DFT results

compound & symmetry & case & theory & theoretical largest eigenvalue gap in the neighborhood of the Fermi level [eV] & theoretical energy gap between occupied and unoccupied states [eV] \\
\hline
AsCdPSi & I2$_1$2$_1$2$_1$, No. 24 & Bi substitutional on As, Bi doping level: 10% & DFT (PBEsol) & 0.958 & 0.958 \\
Al$_8$As$_2$P$_3$Sb$_3$ & Cm, No. 8 & Se substitutional on As (site 1 of 2), site fraction 1/4 & r2SCAN+D3(BJ)-ATM & 0.566 & 0.000 \\